La3PdGa10 (Pmmm)
functional: r2SCAN meta-GGA
states at the Fermi level per eV per atom of its element (La 5d): 0.55
states at the Fermi level per eV per atom of its element (La 4f): 0.082
states at the Fermi level per eV per atom of its element (Pd 4d): 0.12
states at the Fermi level per eV per atom of its element (Ga 4s): 0.041
states at the Fermi level per eV per atom of its element (Ga 4p): 0.19

YRhBi (P-62m, No. 189)
functional: r2SCAN meta-GGA
states at the Fermi level per eV per atom of its element (Y 4d): 0.38
states at the Fermi level per eV per atom of its element (Rh 4d): 0.57
states at the Fermi level per eV per atom of its element (Bi 6s): 0.071
states at the Fermi level per eV per atom of its element (Bi 6p): 0.28

Ca2Rh3CuAs4 (P-4m2, No. 115)
functional: r2SCAN meta-GGA
states at the Fermi level per eV per atom of its element (Ca 3d): 0.30
states at the Fermi level per eV per atom of its element (Rh 4d): 0.78
states at the Fermi level per eV per atom of its element (Cu 3d): 0.19
states at the Fermi level per eV per atom of its element (As 4s): 0.081
states at the Fermi level per eV per atom of its element (As 4p): 0.42

PdCuAu14 (P4/mmm)
functional: r2SCAN meta-GGA
states at the Fermi level per eV per atom of its element (Pd 4d): 0.34
states at the Fermi level per eV per atom of its element (Cu 3d): 0.086
states at the Fermi level per eV per atom of its element (Au 5d): 0.085

BiCrSe2 (R-3m)
functional: r2SCAN+rVV10
states at the Fermi level per eV per atom of its element (Bi 6s): 0.024
states at the Fermi level per eV per atom of its element (Bi 6p): 0.44
states at the Fermi level per eV per atom of its element (Cr 3d): 0.039
states at the Fermi level per eV per atom of its element (Se 4p): 0.028

Ca2LaSe3 (Immm)
functional: r2SCAN+rVV10
states at the Fermi level per eV per atom of its element (Ca 3d): 0.29
states at the Fermi level per eV per atom of its element (La 5d): 1.07
states at the Fermi level per eV per atom of its element (La 4f): 0.12
states at the Fermi level per eV per atom of its element (Se 4p): 0.045

SrCoGe2 (R-3m, No. 166)
functional: r2SCAN meta-GGA
states at the Fermi level per eV per atom of its element (Sr 4d): 0.45
states at the Fermi level per eV per atom of its element (Co 3d): 1.07
states at the Fermi level per eV per atom of its element (Ge 4s): 0.014
states at the Fermi level per eV per atom of its element (Ge 4p): 0.31

Pd9Ga2Bi (P4/mmm, No. 123)
functional: r2SCAN meta-GGA
states at the Fermi level per eV per atom of its element (Pd 4d): 0.72
states at the Fermi level per eV per atom of its element (Ga 4s): 0.19
states at the Fermi level per eV per atom of its element (Ga 4p): 0.17
states at the Fermi level per eV per atom of its element (Bi 6s): 0.024
states at the Fermi level per eV per atom of its element (Bi 6p): 0.24

SrLa3As4 (P2/c, No. 13)
functional: r2SCAN+rVV10
states at the Fermi level per eV per atom of its element (Sr 4d): 0.32
states at the Fermi level per eV per atom of its element (La 5d): 0.20
states at the Fermi level per eV per atom of its element (La 4f): 0.15
states at the Fermi level per eV per atom of its element (As 4s): 0.003
states at the Fermi level per eV per atom of its element (As 4p): 1.13

CoPdAu (P4/nmm)
functional: r2SCAN meta-GGA
states at the Fermi level per eV per atom of its element (Co 3d): 1.07
states at the Fermi level per eV per atom of its element (Pd 4d): 0.54
states at the Fermi level per eV per atom of its element (Au 5d): 0.11

Ti2TaMn2 (Cmcm, No. 63)
functional: r2SCAN meta-GGA
states at the Fermi level per eV per atom of its element (Ti 3d): 0.45
states at the Fermi level per eV per atom of its element (Ta 5d): 0.30
states at the Fermi level per eV per atom of its element (Mn 3d): 0.50

La3Ni2Si4 (C2/m, No. 12)
functional: r2SCAN meta-GGA
states at the Fermi level per eV per atom of its element (La 5d): 0.67
states at the Fermi level per eV per atom of its element (La 4f): 0.075
states at the Fermi level per eV per atom of its element (Ni 3d): 0.47
states at the Fermi level per eV per atom of its element (Si 3p): 0.27

La2Pt4Ga3Ge (P-4m2, No. 115)
functional: r2SCAN meta-GGA
states at the Fermi level per eV per atom of its element (Ge 4p): 0.23

Sc6IrCu5 (Cmmm)
functional: r2SCAN meta-GGA
states at the Fermi level per eV per atom of its element (Sc 3d): 0.75
states at the Fermi level per eV per atom of its element (Ir 5d): 0.20
states at the Fermi level per eV per atom of its element (Cu 3d): 0.12

YMg2SnN (P4/mmm, No. 123)
functional: r2SCAN meta-GGA
states at the Fermi level per eV per atom of its element (Y 4d): 0.045
states at the Fermi level per eV per atom of its element (Sn 5s): 0.003
states at the Fermi level per eV per atom of its element (Sn 5p): 0.12
states at the Fermi level per eV per atom of its element (N 2p): 0.007

Ca2Pd4Ga5 (Fmmm, No. 69)
functional: r2SCAN meta-GGA
states at the Fermi level per eV per atom of its element (Ca 3d): 0.37
states at the Fermi level per eV per atom of its element (Pd 4d): 0.21
states at the Fermi level per eV per atom of its element (Ga 4s): 0.043
states at the Fermi level per eV per atom of its element (Ga 4p): 0.48

Sr2Ag4InGa3 (P-4m2, No. 115)
functional: r2SCAN meta-GGA
states at the Fermi level per eV per atom of its element (Sr 4d): 0.54
states at the Fermi level per eV per atom of its element (Ag 4d): 0.068
states at the Fermi level per eV per atom of its element (In 5s): 0.059
states at the Fermi level per eV per atom of its element (In 5p): 0.48
states at the Fermi level per eV per atom of its element (Ga 4s): 0.043
states at the Fermi level per eV per atom of its element (Ga 4p): 0.67

CoAl2 (Fddd, No. 70)
functional: r2SCAN meta-GGA
states at the Fermi level per eV per atom of its element (Co 3d): 0.87
states at the Fermi level per eV per atom of its element (Al 3p): 0.24

Ca3Au7Sn3 (P63/m)
functional: r2SCAN meta-GGA
states at the Fermi level per eV per atom of its element (Ca 3d): 0.37
states at the Fermi level per eV per atom of its element (Au 5d): 0.093
states at the Fermi level per eV per atom of its element (Sn 5s): 0.047
states at the Fermi level per eV per atom of its element (Sn 5p): 0.75

Y2MnPd3Si4 (P-4m2, No. 115)
functional: r2SCAN meta-GGA
states at the Fermi level per eV per atom of its element (Y 4d): 0.52
states at the Fermi level per eV per atom of its element (Mn 3d): 0.57
states at the Fermi level per eV per atom of its element (Pd 4d): 0.29
states at the Fermi level per eV per atom of its element (Si 3p): 0.28

NiRh3Ga2 (P4/mmm, No. 123)
functional: r2SCAN meta-GGA
states at the Fermi level per eV per atom of its element (Ni 3d): 0.95
states at the Fermi level per eV per atom of its element (Rh 4d): 0.44
states at the Fermi level per eV per atom of its element (Ga 4s): 0.011
states at the Fermi level per eV per atom of its element (Ga 4p): 0.080

Sr3AgAu3 (C2/m, No. 12)
functional: r2SCAN meta-GGA
states at the Fermi level per eV per atom of its element (Sr 4d): 0.62
states at the Fermi level per eV per atom of its element (Ag 4d): 0.031
states at the Fermi level per eV per atom of its element (Au 5d): 0.047

ZrNi2Sn2 (P4/nmm, No. 129)
functional: r2SCAN meta-GGA
states at the Fermi level per eV per atom of its element (Zr 4d): 0.77
states at the Fermi level per eV per atom of its element (Ni 3d): 0.37
states at the Fermi level per eV per atom of its element (Sn 5s): 0.018
states at the Fermi level per eV per atom of its element (Sn 5p): 0.19

Dy2Cr2C3 (C2/m, No. 12)
functional: r2SCAN meta-GGA
states at the Fermi level per eV per atom of its element (Dy 5d): 0.31
states at the Fermi level per eV per atom of its element (Cr 3d): 0.93
states at the Fermi level per eV per atom of its element (C 2p): 0.082

Y2Pd3Ga4 (Cmce, No. 64)
functional: r2SCAN meta-GGA
states at the Fermi level per eV per atom of its element (Y 4d): 0.79
states at the Fermi level per eV per atom of its element (Pd 4d): 0.22
states at the Fermi level per eV per atom of its element (Ga 4s): 0.042
states at the Fermi level per eV per atom of its element (Ga 4p): 0.41

Y2MnPt3Ga4 (P-4m2, No. 115)
functional: r2SCAN meta-GGA
states at the Fermi level per eV per atom of its element (Y 4d): 0.80
states at the Fermi level per eV per atom of its element (Mn 3d): 0.52
states at the Fermi level per eV per atom of its element (Pt 5d): 0.28
states at the Fermi level per eV per atom of its element (Ga 4s): 0.043
states at the Fermi level per eV per atom of its element (Ga 4p): 0.51

Ti4Mo2Al3 (C2/m, No. 12)
functional: r2SCAN meta-GGA
states at the Fermi level per eV per atom of its element (Ti 3d): 1.13
states at the Fermi level per eV per atom of its element (Mo 4d): 0.59
states at the Fermi level per eV per atom of its element (Al 3p): 0.29

Y3CuAu2 (P-3m1)
functional: r2SCAN meta-GGA
states at the Fermi level per eV per atom of its element (Y 4d): 0.62
states at the Fermi level per eV per atom of its element (Cu 3d): 0.079
states at the Fermi level per eV per atom of its element (Au 5d): 0.073

Y2HfNbN4 (P2/m, No. 10)
functional: r2SCAN meta-GGA
states at the Fermi level per eV per atom of its element (Y 4d): 0.24
states at the Fermi level per eV per atom of its element (Hf 5d): 0.34
states at the Fermi level per eV per atom of its element (Nb 4d): 1.21
states at the Fermi level per eV per atom of its element (N 2p): 0.11

ScHfMo4 (F-43m, No. 216)
functional: r2SCAN meta-GGA
states at the Fermi level per eV per atom of its element (Sc 3d): 0.62
states at the Fermi level per eV per atom of its element (Hf 5d): 0.89
states at the Fermi level per eV per atom of its element (Mo 4d): 0.55

Ag14InAl (Amm2, No. 38)
functional: r2SCAN meta-GGA
states at the Fermi level per eV per atom of its element (Ag 4d): 0.042
states at the Fermi level per eV per atom of its element (In 5s): 0.12
states at the Fermi level per eV per atom of its element (In 5p): 0.40
states at the Fermi level per eV per atom of its element (Al 3p): 0.44

TbRu4P12 (Im-3, No. 204)
functional: r2SCAN meta-GGA
states at the Fermi level per eV per atom of its element (Tb 5d): 0.072
states at the Fermi level per eV per atom of its element (Ru 4d): 0.21
states at the Fermi level per eV per atom of its element (P 3p): 0.23